Simulation summary

PBEsol predicts that TlKO (C2/m) has a smallest first-neighbour distance of thallium of 2.347 Å and a distance from thallium to the furthest atom in its first coordination sphere of 2.423 Å.